Simulation summary

crystal	symmetry	system	functional	remark	result
Ge-I	-	interstitial P atom, defect charge +1, carrier-phonon scattering not included	HSE06 (partly with r2SCAN force constants) + T-matrix and Boltzmann transport	the same calculation in r2SCAN missed its lab check on dopants that give free carriers; from a small supercell, whose images affect the defect strongly	phononic thermal conductivity at 300 K with 1 × 10¹⁷ defects per cubic centimeter 66.0 W/(m K); lattice thermal conductivity κ_L (300 K, 1e18 defects/cm³) 62.4 W/(m K); lattice thermal conductivity at 300 K for a defect concentration of 1 × 10¹⁹ cm⁻³ 47.8 W/(m K); phonon thermal conductivity at 300 K and a defect density of 1 × 10²⁰ cm⁻³ 23.2 W/(m K)
3C-SiC	F-43m	Mo on Si's site, neutral, 2 unpaired electrons, 1e20 defects/cm³	HSE06 (partly with r2SCAN force constants) + T-matrix and Boltzmann transport	the same calculation in r2SCAN missed its lab check; leaves out scattering by the defect's spin or reorientation; may not be converged in the phonon mesh; from a small supercell, whose images affect the defect strongly	κ_lat at 300 K with the defects modeled as pure mass disorder 237 W/(m K); κ_L (300 K, defect IFC perturbation only) 321 W/(m K)
beta-Ga2O3	C2/m	interstitial Cu atom, charge state +1, free-carrier scattering neglected, defect concentration 1 × 10²⁰ cm⁻³, directionally averaged	PBEsol (partly with r2SCAN force constants) + T-matrix and Boltzmann transport	the same calculation in r2SCAN missed its lab check on dopants that give free carriers; the defect's scattering is probably a little low	κ_ph at 300 K for a 20 nm phonon-boundary scattering length 5.11 W/(m K); κ_ph at 300 K for a 100 nm phonon-boundary scattering length 7.91 W/(m K); κ_ph at 300 K for a 1000 nm phonon-boundary scattering length 11.7 W/(m K)
C	Fd-3m	substitutional Na atom, q = +1, S = 2/2, without phonon–carrier scattering, n_def = 1×10²⁰ cm⁻³	r2SCAN + T-matrix and Boltzmann transport	this method missed its lab check on dopants that give free carriers; leaves out scattering by the defect's spin or reorientation; rough, as its spin state depends on the k-points	κ_ph at 300 K for a 20 nm phonon-boundary scattering length 61.0 W/(m K); κ_ph at 300 K for a 100 nm phonon-boundary scattering length 162 W/(m K); κ_ph at 300 K for a 1000 nm phonon-boundary scattering length 311 W/(m K)
cubic BAs	F-43m	interstitial Zn, charge +2, no free-carrier scattering	r2SCAN + T-matrix and Boltzmann transport	this method missed its lab check on dopants that give free carriers	phononic thermal conductivity at 300 K with 1 × 10¹⁷ defects per cubic centimeter 1410 W/(m K); lattice thermal conductivity κ_L (300 K, 1e18 defects/cm³) 1130 W/(m K); lattice thermal conductivity at 300 K for a defect concentration of 1 × 10¹⁹ cm⁻³ 457 W/(m K); phonon thermal conductivity at 300 K and a defect density of 1 × 10²⁰ cm⁻³ 131 W/(m K); k_L (300 K, defect conc. 1e21 cm⁻³) 52.4 W/(m K)
BN	F-43m	Cu incorporated on the B sublattice, q = -2, defect density 1×10²⁰ cm⁻³, without phonon-carrier scattering	HSE06 (partly with r2SCAN force constants) + T-matrix and Boltzmann transport	the same calculation in r2SCAN missed its lab check on dopants that give free carriers; from a small supercell, whose images affect the defect strongly	κ_lat at 300 K with the defects modeled as pure mass disorder 391 W/(m K)
GaInZnO4	R3m	Si incorporated on the In sublattice, ordered structure, charge state +1, phonon-carrier scattering neglected, defect concentration 1×10²⁰ cm⁻³, directionally averaged	HSE06 (partly with r2SCAN force constants) + T-matrix and Boltzmann transport	the same calculation in r2SCAN missed its lab check on dopants that give free carriers; the defect's scattering is probably a little low; the real, disordered material conducts heat much less well	κ_L (300 K, defect IFC perturbation only) 23.4 W/(m K)
α-GaN	-	S incorporated on the N sublattice, q = +1, without phonon-carrier scattering, orientational average	HSE06 (partly with r2SCAN force constants) + T-matrix and Boltzmann transport	the same calculation in r2SCAN missed its lab check on dopants that give free carriers; the defect's scattering is probably a little low	phononic thermal conductivity at 300 K with 1 × 10¹⁷ defects per cubic centimeter 238 W/(m K); lattice thermal conductivity κ_L (300 K, 1e18 defects/cm³) 237 W/(m K); lattice thermal conductivity at 300 K for a defect concentration of 1 × 10¹⁹ cm⁻³ 223 W/(m K); phonon thermal conductivity at 300 K and a defect density of 1 × 10²⁰ cm⁻³ 161 W/(m K); k_L (300 K, defect conc. 1e21 cm⁻³) 79.7 W/(m K)
β-Si3N4	P63/m	Fe on Si's site, charge -1, 5 unpaired electrons, no free-carrier scattering, 1e20 defects/cm³	r2SCAN + T-matrix and Boltzmann transport	this method missed its lab check on dopants that give free carriers; the defect's scattering is probably a little low; leaves out scattering by the defect's spin or reorientation; this method makes the pure crystal's conductivity far too high	in-plane (⊥ c) lattice thermal conductivity at 300 K 75.0 W/(m K); lattice thermal conductivity along the c axis at 300 K 134 W/(m K)
zinc-blende InP	F-43m	Ag on In's site, charge -2, no free-carrier scattering, 1e20 defects/cm³	HSE06 (partly with r2SCAN force constants) + T-matrix and Boltzmann transport	the same calculation in r2SCAN missed its lab check on dopants that give free carriers; the defect's scattering is probably a little low; the change in the bonds probably reaches beyond the atoms calculated	κ_L (300 K, defect IFC perturbation only) 32.2 W/(m K)
zinc-blende GaP	F-43m	F incorporated on the P sublattice, q = +2, F relaxed off-site, no electron–phonon scattering, defect density 1e20 cm⁻³	PBEsol (partly with r2SCAN force constants) + T-matrix and Boltzmann transport	the same calculation in r2SCAN missed its lab check on dopants that give free carriers	κ_lat at 300 K with the defects modeled as pure mass disorder 93.9 W/(m K)
alpha-Al2O3	R-3c	Sb on Al's site, neutral, averaged over directions	PBEsol (partly with r2SCAN force constants) + T-matrix and Boltzmann transport	the same calculation in r2SCAN missed its lab check; may not be converged in the phonon mesh	phononic thermal conductivity at 300 K with 1 × 10¹⁷ defects per cubic centimeter 36.4 W/(m K); lattice thermal conductivity κ_L (300 K, 1e18 defects/cm³) 36.1 W/(m K); lattice thermal conductivity at 300 K for a defect concentration of 1 × 10¹⁹ cm⁻³ 33.9 W/(m K); phonon thermal conductivity at 300 K and a defect density of 1 × 10²⁰ cm⁻³ 25.0 W/(m K); k_L (300 K, defect conc. 1e21 cm⁻³) 11.4 W/(m K)
zinc-blende GeSi	F-43m	Fe incorporated on the Ge sublattice, ordered approximant, q = -1 defect with 1 unpaired e⁻, free-carrier scattering not included	HSE06 (partly with r2SCAN force constants) + T-matrix and Boltzmann transport	the same calculation in r2SCAN missed its lab check on dopants that give free carriers; leaves out scattering by the defect's spin or reorientation; rough, as its electronic state depends on the k-points; the real, disordered material conducts heat much less well	phononic thermal conductivity at 300 K with 1 × 10¹⁷ defects per cubic centimeter 129 W/(m K); lattice thermal conductivity κ_L (300 K, 1e18 defects/cm³) 113 W/(m K); lattice thermal conductivity at 300 K for a defect concentration of 1 × 10¹⁹ cm⁻³ 75.5 W/(m K); phonon thermal conductivity at 300 K and a defect density of 1 × 10²⁰ cm⁻³ 30.5 W/(m K); k_L (300 K, defect conc. 1e21 cm⁻³) 7.97 W/(m K)
bixbyite In2O3	Ia-3	Sc on In's site, C2-symmetric In site, neutral, 1e20 defects/cm³	r2SCAN + T-matrix and Boltzmann transport	this method missed its lab check	κ_ph at 300 K for a 20 nm phonon-boundary scattering length 3.69 W/(m K); κ_ph at 300 K for a 100 nm phonon-boundary scattering length 6.19 W/(m K); κ_ph at 300 K for a 1000 nm phonon-boundary scattering length 10.4 W/(m K)
wurtzite ZnO	P63mc	vanadium incorporated on the Zn sublattice, charge state +3, free-carrier scattering neglected, defect concentration 1 × 10²⁰ cm⁻³, directionally averaged	PBEsol (partly with r2SCAN force constants) + T-matrix and Boltzmann transport	the same calculation in r2SCAN missed its lab check on dopants that give free carriers; the defect's scattering is probably a little low	κ_ph at 300 K for a 20 nm phonon-boundary scattering length 7.03 W/(m K); κ_ph at 300 K for a 100 nm phonon-boundary scattering length 11.5 W/(m K); κ_ph at 300 K for a 1000 nm phonon-boundary scattering length 18.0 W/(m K)
zinc-blende GaSb	F-43m	C incorporated on the Ga sublattice, q = +1, defect density 1×10²⁰ cm⁻³, without phonon-carrier scattering	PBEsol (partly with r2SCAN force constants) + T-matrix and Boltzmann transport	the same calculation in r2SCAN missed its lab check on dopants that give free carriers; the defect's scattering is probably a little low; the host's gap nearly or wholly closes in this functional; sensitive to a small gap between the defect's levels	κ_ph at 300 K for a 20 nm phonon-boundary scattering length 3.22 W/(m K); κ_ph at 300 K for a 100 nm phonon-boundary scattering length 6.47 W/(m K); κ_ph at 300 K for a 1000 nm phonon-boundary scattering length 12.9 W/(m K)
diamond cubic Si	Fd-3m	O on Si's site, neutral, O relaxed off the site, like an interstitial beside a vacancy	HSE06 (partly with r2SCAN force constants) + T-matrix and Boltzmann transport	the same calculation in r2SCAN missed its lab check; rough, as it's largely extrapolated to long waves; from a small supercell, whose images affect the defect strongly	k_L (300 K, defect conc. 1e21 cm⁻³) 16.3 W/(m K)
wurtzite AlN	P63mc	P on N's site, charge +1, 1 unpaired electron, no free-carrier scattering, averaged over directions	r2SCAN + T-matrix and Boltzmann transport	this method missed its lab check on dopants that give free carriers; the defect's scattering is probably a little low; leaves out scattering by the defect's spin or reorientation	phononic thermal conductivity at 300 K with 1 × 10¹⁷ defects per cubic centimeter 342 W/(m K); lattice thermal conductivity κ_L (300 K, 1e18 defects/cm³) 325 W/(m K); lattice thermal conductivity at 300 K for a defect concentration of 1 × 10¹⁹ cm⁻³ 245 W/(m K); phonon thermal conductivity at 300 K and a defect density of 1 × 10²⁰ cm⁻³ 113 W/(m K); k_L (300 K, defect conc. 1e21 cm⁻³) 37.3 W/(m K)
tetragonal rutile SnO2	-	N incorporated on the O sublattice, q = -1, defect density 1×10²⁰ cm⁻³, without phonon-carrier scattering	PBEsol (partly with r2SCAN force constants) + T-matrix and Boltzmann transport	the same calculation in r2SCAN missed its lab check on dopants that give free carriers; the defect's scattering is probably a little low	in-plane (⊥ c) lattice thermal conductivity at 300 K 31.2 W/(m K); lattice thermal conductivity along the c axis at 300 K 45.9 W/(m K)
B1 MgO	-	Nb incorporated on the Mg sublattice, neutral defect with 3 unpaired electrons, concentration 1 × 10²⁰ cm⁻³	PBEsol (partly with r2SCAN force constants) + T-matrix and Boltzmann transport	the same calculation in r2SCAN missed its lab check; leaves out scattering by the defect's spin or reorientation	κ_lat at 300 K with the defects modeled as pure mass disorder 44.7 W/(m K); κ_L (300 K, defect IFC perturbation only) 46.4 W/(m K)
cubic BP	-	As incorporated on the B sublattice, neutral charge state	r2SCAN + T-matrix and Boltzmann transport	this method missed its lab check; rough, as its electronic state depends on the k-points	phononic thermal conductivity at 300 K with 1 × 10¹⁷ defects per cubic centimeter 466 W/(m K); lattice thermal conductivity κ_L (300 K, 1e18 defects/cm³) 430 W/(m K); lattice thermal conductivity at 300 K for a defect concentration of 1 × 10¹⁹ cm⁻³ 314 W/(m K); phonon thermal conductivity at 300 K and a defect density of 1 × 10²⁰ cm⁻³ 134 W/(m K)
wurtzite BeO	P63mc	Cl incorporated on the O sublattice, q = +1, without phonon-carrier scattering, orientational average	PBEsol (partly with r2SCAN force constants) + T-matrix and Boltzmann transport	the same calculation in r2SCAN missed its lab check on dopants that give free carriers; the defect's scattering is probably a little low	phononic thermal conductivity at 300 K with 1 × 10¹⁷ defects per cubic centimeter 371 W/(m K); lattice thermal conductivity κ_L (300 K, 1e18 defects/cm³) 367 W/(m K); lattice thermal conductivity at 300 K for a defect concentration of 1 × 10¹⁹ cm⁻³ 334 W/(m K); phonon thermal conductivity at 300 K and a defect density of 1 × 10²⁰ cm⁻³ 203 W/(m K); k_L (300 K, defect conc. 1e21 cm⁻³) 80.0 W/(m K)
zinc-blende GaAs	-	interstitial H atom, q = -1, defect density 1×10²⁰ cm⁻³, without phonon-carrier scattering	HSE06 (partly with r2SCAN force constants) + T-matrix and Boltzmann transport	the same calculation in r2SCAN missed its lab check on dopants that give free carriers; the defect's scattering is probably a little low; from a small supercell, whose images affect the defect strongly	κ_L (300 K, massless defect, IFC perturbation only) 25.6 W/(m K)
monoclinic HfO2	P21/c	Fe on Hf's site, charge -1, 5 unpaired electrons, no free-carrier scattering, 1e20 defects/cm³, averaged over directions	r2SCAN + T-matrix and Boltzmann transport	this method missed its lab check on dopants that give free carriers; the defect's scattering is probably a little low; leaves out scattering by the defect's spin or reorientation; the host's anharmonic force constants fit less well than usual	κ_ph at 300 K for a 20 nm phonon-boundary scattering length 5.00 W/(m K); κ_ph at 300 K for a 100 nm phonon-boundary scattering length 7.55 W/(m K); κ_ph at 300 K for a 1000 nm phonon-boundary scattering length 10.3 W/(m K)